Task: estimate the rev-vdW-DF2 result for SiH3Cl on clean Cu(111) (not dissociated, surface concentration 1.14E14 cm-2) (remark: at best metastable, as a reacted form is lower in r2SCAN+rVV10).
Answer: shortest interfacial Si-Cu bond, adsorbate Si to substrate Cu 2.36 Å

Q: What does a collision-limit estimate on r2SCAN-D4//PBE0-D3(BJ) give for the gas-phase reaction SnH3Cl → SnH2Cl + H (remark: not checked against measurements)?
A: The log10 of an upper bound on the high-pressure rate constant in s⁻¹ at 200 °C is -15.8, the log10 of an upper bound on the high-pressure rate constant in s⁻¹ at 300 °C is -10.0 and the log10 of an upper bound on the high-pressure rate constant in s⁻¹ at 400 °C is -6.0.

Task: estimate the harmonic transition-state theory on optB88-vdW//rev-vdW-DF2 result for the reaction Al(CH3)Br2* → Al(CH3)Br* + Br* on Mo(110) (remark: the same calculation in rev-vdW-DF2 missed its lab check on barriers; a bond is so stretched that an adsorbate may be little more than its pieces; no saddle, as the path falls straight to the products; a reactant or product has no intact minimum; further bonds break past the saddle).
Answer: log10 of the reverse rate constant in s⁻¹ at 300 °C, per site at unit coverages 5.8

Q: What does r2SCAN+rVV10 give for polar orthorhombic HfO2 containing Sn on 3.12% of cation sites and uncompensated V_O on 3.12% of O sites (cell and ions relaxed to zero stress, single Hf31SnO62 SQS cell, single-domain state, 1 along the long axis, 3 along P measured from the fluorite phase) (remark: not checked against measurements)?
A: The d33 is -1.7 pm/V, the d31 is -2.9 pm/V, the d32 is -2.5 pm/V, the d15 is -2.7 pm/V, the d24 is 6.1 pm/V and the effective piezoelectric coefficient d33,f of a clamped film along c is -3.32 pm/V.

Q: What does r2SCAN+rVV10 give for a free-standing (010) film of 12 cation layers cut from monoclinic (P21/c) HfO2 (bare) (remark: not checked against measurements; the k-mesh can miss a band edge)?
A: The EA (bulk band edge, mean of both faces) is 3.69 eV.

Q: What does r2SCAN meta-GGA give for interstitial O in amorphous In-Ga oxide (In:Ga = 3:1) (at a site where it rests at charge 0 as a peroxide ion, with O bonded to Ga at 2.07 Å, In at 2.25 Å, In at 2.61 Å, and O bonded to In at 2.05 Å, In at 2.19 Å, Fermi level at the conduction band minimum, against ½O2) (remark: a learned potential made the glass; not checked against measurements, and a related check on crystals missed; one site in one model)?
A: The formation energy in charge state 0 is 0.91 eV and the formation energy in charge state -2 is 0.24 eV.

Task: estimate the r2SCAN meta-GGA result for an In atom (bonded to 7 O; 2.96 Å from the defect) at interstitial H (charge -1; as a hydroxyl; nearest metals Zn at 2.3 Å, In at 2.6 Å, In at 2.7 Å, In at 3.0 Å and In at 3.0 Å) in amorphous In-Ga-Zn oxide (In:Ga:Zn = 2:1:1) (remark: not checked against measurements; a learned potential made the glass; it may ionize in a larger cell; metals trap two of the electrons, and in HSE06 such forms are almost never as stable as charge +1; without the cell's charged background, about 0.2 eV higher per unit of positive charge; with the core hole its sign may differ).
Answer: initial-state ΔBE(In 1s) vs. the In mean in the defect-free film 0.12 eV and initial-state chemical shift of the In 1s XPS binding energy from the same atom's defect-free value 0.34 eV

Task: estimate the ωB97M-V/SMD//B3LYP-D4 result for the aqueous cleavage of the Si-H bond of SiH(SiH3)2-H (a cluster model of silicon) by water (helped by F⁻) (with 3 extra explicit water molecules and 1 M etchant, via an associative route) (remark: this method missed its lab check).
Answer: Gibbs free energy of the reactant complex relative to the separated reactants at 25 °C 27.7 kJ mol⁻¹, ΔG(separated reactants → TS1) for Si-O formation with 2 H transfers at 25 °C 99.6 kJ mol⁻¹, free energy of the adduct intermediate relative to the isolated reactants at 25 °C 98.2 kJ mol⁻¹, relative Gibbs free energy of transition state 2 at 25 °C (Si–H bond cleavage plus 2 H transfers, separated reactants = 0) 115.6 kJ mol⁻¹ and relative free energy of the product complex (PC) at 25 °C, with the sum of the isolated reactants set to zero -23.1 kJ mol⁻¹

Task: estimate the HSE06 hybrid DFT result for an O vacancy with added F near the interface of amorphous SiO2 on amorphous InGaZnO4 (model 2) (1.7 Å into the amorphous SiO2 from interface 1) (remark: one site in one model; includes a wider rearrangement of the stack; a nearby site is lower; a lower state of another sort isn't counted; not checked against measurements).
Answer: passivation reaction energy at the midgap Fermi level of amorphous InGaZnO4, chemical potential set by F2 molecules (negative if exothermic) -4.48 eV and reaction energy of passivation by HF with release of 1/2 H2, Fermi level at midgap of amorphous InGaZnO4 (negative = exothermic) -1.58 eV

Q: What does r2SCAN + T-matrix and Boltzmann transport give for B incorporated on the Ga sublattice in beta-gallium oxide (B shifted from the tet. Ga position on relaxation, uncharged, defect conc. 1E20 cm-3) (remark: this method missed its lab check)?
A: The mean defect scattering rate of 1.5 THz phonons is 1.6 ns⁻¹, the mean defect scattering rate of 2 THz phonons is 5.0 ns⁻¹, the mean defect scattering rate of 3 THz phonons is 21 ns⁻¹, the mean defect scattering rate of 4 THz phonons is 53 ns⁻¹ and the mean defect scattering rate of 6 THz phonons is 87 ns⁻¹.

Task: estimate the r2SCAN+rVV10 result for the reaction APTES → C9H22NO3Si* + H* (by N-H scission, with the H going to the surface's N; APTES = (3-aminopropyl)triethoxysilane) on TiN (100), bare (1.16 nm² surface unit cell) (remark: crowded by its periodic images).
Answer: partial charge of the reacting Ti atom at the transition state from Bader analysis 1.93 e and partial charge of the reacting H atom at the transition state from Bader analysis 0.46 e

Q: What does HSE06 on r2SCAN geometries give for a Zn atom (bonded to 5 O; to 4 O without the defect; 2.54 Å from the defect) at interstitial H (charge -1; as a hydroxyl; nearest metals Zn at 2.4 Å, Zn at 2.5 Å, Zn at 2.5 Å, Ga at 2.7 Å and In at 2.8 Å) in amorphous multicomponent oxide with In, Ga and Zn cations in a mole ratio of 5:1:6 (remark: such values missed their lab check; a learned potential made the glass; it may ionize in a larger cell; metals trap two of the electrons, and in HSE06 such forms are almost never as stable as charge +1; includes a lasting rearrangement of the glass; the sign means little, as η is near 1)?
A: The C_Q (e²qQ/h) of ⁶⁷Zn is -19.7 MHz.

Q: What does r2SCAN on r2SCAN+rVV10 geometries give for a C atom (in CH3; bonded to 3 H, and to Si of the surface; one of 2 alike) of reacted InMe3 (split into CH3In (on Si) and 2 × CH3 (on Si)) on clean Si(100)-p(2×2) with buckled dimers (at a coverage of 0.85/nm²) (remark: other products may be lower)?
A: The ground-state Bader charge of C is -0.75 e, the final-state Bader charge of C, including the core-hole charge is -1.41 e, the core-hole-induced increase in the adsorbate's Bader electron count (overestimates CT) is 0.23 and the max–min spread in initial-state C 1s chemical shifts among like atoms is 0.16 eV.

Q: What does PBEsol on r2SCAN+rVV10 geometries give for TiO2 with a rutile-type crystal structure ((101) film at -0.5% biaxial strain, space group P21/c, the ideal rutile cell's axes) (remark: this method missed its lab check)?
A: The high-frequency dielectric constant along a is 7.44, the electronic dielectric constant ε∞ along b is 7.43 and the high-frequency relative permittivity parallel to the c axis is 8.82.

Q: What does ωB97M-V//r2SCAN+rVV10 give for the reaction Hf(NMe2)4 → Hf(NMe2)3* + NMe2* (dissociative adsorption) on bare β-Si3N4(0001) (surface cell area 1.50 nm²) (remark: r2SCAN+rVV10 missed its lab check on barriers; a higher saddle may lie on the way; the saddle may be that of another motion)?
A: The transition-state energy relative to the adsorbed state is 0.75 eV and the TS energy vs. separated reactants is -5.73 eV.

Task: estimate the r2SCAN ΔSCF result for an O atom (neighbours Ga at 1.83 Å (which has 4 O), Ga at 1.89 Å (4 O), Ga at 1.97 Å (5 O); 2.29 Å from the defect) at an O vacancy holding one H (charge +1; as H on metal; the missing O was bonded to 4 Ga; nearest metals Ga at 1.8 Å, Ga at 2.0 Å, Ga at 2.2 Å, Ga at 2.2 Å and Ga at 3.3 Å) in amorphous indium gallium oxide with an atomic In:Ga ratio of 1:2 (remark: not checked against measurements; a learned potential made the glass; without the cell's charged background, about 0.2 eV higher per unit of positive charge).
Answer: O 1s chemical shift in binding energy, referenced to the average of all O sites in the defect-free film 0.53 eV

Task: estimate the harmonic transition-state theory on r2SCAN+rVV10//rev-vdW-DF2 result for the reaction IrCp(CO)2* → IrCp(CO)* + CO* on Ir(111) (remark: the same calculation in rev-vdW-DF2 missed its lab check on barriers).
Answer: log10(k1/s⁻¹), forward step, T = 200 °C 9.7, log10(k1/s⁻¹), forward step, T = 300 °C 10.4, log10(k1/s⁻¹), forward step, T = 400 °C 10.9, log10 of the reverse rate constant in s⁻¹ at 300 °C, per site at unit coverages 5.6 and log₁₀ of the surface reaction probability per collision from the gas phase at 300 °C 0.0

Task: estimate the r2SCAN+rVV10 result for a free-standing (0001) film of 8 cation layers cut from α (corundum, R-3c) Al2O3 (indexed on a 4.8 × 4.8 × 13.0 Å cell, with 1 H2O taken up on each face per 20 Å² cell) (remark: not checked against measurements).
Answer: vertical distance from cation layer 1 to cation layer 2, counted from the surface and averaged over the upper and lower faces 1.995 Å, vertical distance from cation layer 2 to cation layer 3, counted from the surface and averaged over the upper and lower faces 2.213 Å, vertical distance from cation layer 3 to cation layer 4, counted from the surface and averaged over the upper and lower faces 2.157 Å and vertical distance from cation layer 4 to cation layer 5, counted from the surface and averaged over the upper and lower faces 2.158 Å

Q: What does a collision-limit estimate on ωB97M(2)//PBE0-D3(BJ) give for the gas-phase reaction AlH2Br → AlH2 + Br (remark: not checked against measurements)?
A: The log10 of an upper bound on the high-pressure rate constant in s⁻¹ at 200 °C is -31.6, the log10 of an upper bound on the high-pressure rate constant in s⁻¹ at 300 °C is -23.3 and the log10 of an upper bound on the high-pressure rate constant in s⁻¹ at 400 °C is -17.4.

Task: estimate the r2SCAN with a full core hole result for an O atom (neighbours Ga at 1.80 Å (which has 4 O), In at 2.06 Å (4 O), Zn at 2.06 Å (5 O); 3.22 Å from the defect) at an O vacancy (charge 0; the missing O was bonded to 3 In and 1 Ga; nearest metals Ga at 1.6 Å, In at 1.8 Å, In at 2.4 Å, In at 2.7 Å and In at 3.4 Å) in amorphous multicomponent oxide with In, Ga and Zn cations in a mole ratio of 3:1:1 (remark: such values missed their lab check; a learned potential made the glass).
Answer: chemical shift of the O K absorption edge onset vs. the same atom with the defect absent -0.02 eV and O K-edge XANES centroid shift (same atom, with defect minus without) 0.05 eV

Q: What does r2SCAN meta-GGA give for a Ga interstitial in gallium nitride (GaN) (ground-state structure at each charge state q) (remark: not checked against measurements)?
A: The (+/2+) CTL above the VBM is 1.48 eV, the pressure derivative of the (+2/+1) level position above the valence-band maximum is 9 meV/GPa and the pressure coefficient of the (+2/+1) transition level relative to the conduction band, as depth below the CBM is 26 meV/GPa.

Q: What does r2SCAN meta-GGA give for an O atom (bonded to 3 In and 1 Zn; 2.73 Å from the defect) at an O vacancy holding one H (charge +1; as H on metal; the missing O was bonded to 3 In and 1 Zn; nearest metals Zn at 1.8 Å, In at 2.1 Å, In at 2.3 Å, In at 2.6 Å and In at 3.4 Å) in amorphous indium zinc oxide with an atomic In:Zn ratio of 2:1 (remark: not checked against measurements; a learned potential made the glass; without the cell's charged background, about 0.2 eV higher per unit of positive charge; with the core hole its sign may differ)?
A: The initial-state ΔBE(O 1s) vs. the O mean in the defect-free film is 0.74 eV and the initial-state chemical shift of the O 1s XPS binding energy from the same atom's defect-free value is 0.34 eV.

Task: estimate the ωB97M-V/SMD//B3LYP-D4 result for OH⁻-mediated Zr–O bond cleavage in the Zr(OH)3-OSi(OH)3 cluster model of zirconium silicate in aqueous solution (3 extra explicit H2O, [etchant] = 1 M, hydrolysis pathway) (remark: this method missed its lab check; the metal has fewer neighbors than in many solids, so may react far more easily than its film; the metal may hold too few waters; ωB97M-V's barriers on metals are below measured ones; forms with a further bridge, which can be much lower, were left out).
Answer: gas-phase electronic contribution to ΔG‡ at 25 °C 11.2 kJ mol⁻¹, continuum solvation contribution to ΔG‡ at 25 °C 30.5 kJ mol⁻¹, ZPE contribution to ΔG‡ at 25 °C 1.0 kJ mol⁻¹, thermal enthalpy part of the Gibbs energy barrier at 25 °C -5.3 kJ mol⁻¹ and -TΔS term in the Gibbs free energy barrier at 25 °C 10.5 kJ mol⁻¹

Q: What does a collision-limit estimate on r2SCAN-D4//PBE0-D3(BJ) give for the gas-phase reaction AlCl2(Me-amd) → AlCl(Me-amd) + Cl (Me-amd: N,N'-dimethylacetamidinato) (remark: not checked against measurements; a structure keeps a stray imaginary mode)?
A: The log10 of an upper bound on the high-pressure rate constant in s⁻¹ at 200 °C is -39.3, the log10 of an upper bound on the high-pressure rate constant in s⁻¹ at 300 °C is -29.4 and the log10 of an upper bound on the high-pressure rate constant in s⁻¹ at 400 °C is -22.5.

Task: estimate the r2SCAN + T-matrix and Boltzmann transport result for B incorporated on the Mg sublattice in magnesium oxide (MgO) (charge state +1, off-center B, free-carrier scattering neglected, defect concentration 1×10²⁰ cm⁻³) (remark: this method missed its lab check on dopants that give free carriers; the defect's scattering is probably a little low).
Answer: relative reduction in κph (300 K) 25 % and extra thermal resistivity at T = 300 K 6.2 m K/kW

Q: What does DD-RSH-CAM give for N on O's site in ZnInGaO4 [R3m] (on the 3a site with 3 Ga neighbours at a mean 1.91 Å)?
A: The r_min(N–Ga), charge state q = +1 is 2.01 Å, the nitrogen displacement from the lattice site in the +1 charge state is 0.02 Å, the r_min(N–Ga), charge state q = 0 is 1.94 Å, the nitrogen displacement from the lattice site in the 0 charge state is 0.02 Å, the r_min(N–Ga), charge state q = -1 is 1.88 Å and the nitrogen displacement from the lattice site in the -1 charge state is 0.09 Å.

Task: estimate the ωB97X-D3(BJ) result for gaseous CHFBr (name: bromofluoromethyl radical).
Answer: ZPE 0.463 eV

Task: estimate the rev-vdW-DF2 result for the reaction cyclo[C(CH2CH3)(SiH)CHCHCHCH]* → cyclo[C(CH2CH3)(Si)CHCHCHCH]* + H* on Si-terminated CoSi2(111).
Answer: breaking Si-H bond distance at the TS 1.85 Å, magnitude of the imaginary vibrational wavenumber at the saddle point, slab kept rigid 132 cm⁻¹, transition-state net Bader charge of the adsorbate 0.09 e and zero-point energy correction to the forward activation energy -0.08 eV

Q: What does ωB97M-V//ωB97X-D3(BJ) give for gaseous Al(OiPr)3 (name: triisopropoxoaluminium) (remark: not checked against measurements)?
A: The IP_vert is 9.91 eV, the ionization energy (adiabatic) is 9.14 eV, the EA_adiab is 0.03 eV and the vertical detachment energy of the anion is 1.36 eV.

Q: What does r2SCAN-D4//ωB97X-D3(BJ) give for the electron-attachment-induced cleavage of vapor-phase SiH3F into neutral SiH3 and the atomic fluorine anion (remark: not checked against measurements)?
A: The thermochemical threshold at 0 K is 2.96 eV.

Q: What does HSE06 on r2SCAN geometries give for an O atom (bonded to 1 In and 2 Zn at 1.87 to 2.06 Å) in amorphous In-Zn oxide (In:Zn = 1:1) (defect-free, quenched sample 1) (remark: such values missed their lab check; a learned potential made the glass)?
A: The ¹⁷O C_Q is 4.16 MHz.

Task: estimate the r2SCAN meta-GGA result for F at the coherent interface of W(001) with TiN(001) (solute coverage 1 atom per 0.80 nm², 1:1 coincidence cell, 0° rotation, TiN strained 5.9% and 5.9%) (remark: not checked against measurements; an idealized interface, with no sites tried inside the TiN; a lower, rearranged form isn't counted; the host has moments that may be an artifact).
Answer: E_seg,FS (solute, bulk W substitutional site to TiN fracture surface, negative if bound) -6.95 eV